Simulation summary

1. Lu3ScO6 in R-3, interstitial Lu (Lu_i): hybrid DFT (HSE06) triple donor level (+3/+2) above Ev 3.85 eV, triple donor level (+3/+2) below Ec 2.10 eV, double donor level (+2/+1) above Ev 4.30 eV, double donor level (+2/+1) below Ec 1.65 eV, donor level (+1/0) above Ev 5.54 eV, donor level (+1/0) below Ec 0.42 eV
2. BaSrTi2O6 in P4/mmm, (001) surface, ending in TiO2 over SrO, from the bulk band edges: DFT (r2SCAN) electron affinity (EA) 4.40 eV
3. Mg2Ni3Si in R-3m, Ni migration by the vacancy mechanism, path: the easiest: r²SCAN on a learned potential's paths migration energy 1.44 eV
4. Tl3BiCl6 in P42/m, (001)-oriented surface, top layer 2 Cl, then Tl3BiCl2: r²SCAN+rVV10 mean of the two principal surface stresses (tension positive) -0.1 N/m
5. ordered CuBSe0.5S1.5 in C2, Si substitutional on B (SiB): hybrid DFT (HSE06) transition level (+1/-1) above Ev 2.03 eV, transition level (+1/-1) below Ec 0.54 eV
6. SrGaGeH in P3m1, (01-11)-oriented surface, top layer Ga, then Sr: DFT (r2SCAN) work function 3.74 eV
7. α-GeTe in R3m, S on Te's site, in the growth that favours it most: r²SCAN+rVV10 with HSE06 band edges defect formation enthalpy with the Fermi energy at midgap 0.34 eV
8. Ca6SnO8 in Fm-3m, (100) surface, ending in O over Ca4O2, from the bulk band edges: hybrid DFT (HSE06) electron affinity (EA) 0.61 eV
9. ErCuSn in P63/mmc, (20-21)-oriented surface, top layer a half-occupied layer of Er, then Sn: DFT (r2SCAN) outward relaxation of surface Er atoms relative to the slab center -0.46 Å
10. BaB2Se4 in Cccm, H interstitial (H_i): r²SCAN+rVV10 with HSE06 band edges ZPL of the conduction-band-to-defect transition (initial charge state 0) 1.37 eV, relaxation energy for electron capture in charge state 0 0.70 eV
11. Pd3S in Cmcm, (110)-oriented surface, top layer Pd, then S, Pd and 2 Pd: DFT (r2SCAN) outward relaxation of surface Pd atoms relative to the slab center -0.16 Å
12. ordered Mg0.125Cd0.875Te in F-43m, Te on the Cd site (TeCd), site 4b at 0.5 0.5 0.5: r²SCAN+rVV10 with HSE06 band edges double donor level (+2/+1) above Ev 0.19 eV, double donor level (+2/+1) below Ec 1.57 eV, donor level (+1/0) above Ev 0.60 eV, donor level (+1/0) below Ec 1.15 eV, acceptor level (0/-1) above Ev 1.39 eV, acceptor level (0/-1) below Ec 0.37 eV